1. MoCp(CO)(NO) adsorbed on Mo(110) precovered with 11.4 O per nm², lateral cell area: 1.75 nm²: rev-vdW-DF2 (remark: the layer rearranges into a higher form than its reference, and a lower one may exist; the layer has a lower arrangement that the search missed) C–O bond distance in the adsorbate 1.26 Å, Mo–N bond distance in the adsorbate 2.10 Å, N–O bond distance in the adsorbate 1.41 Å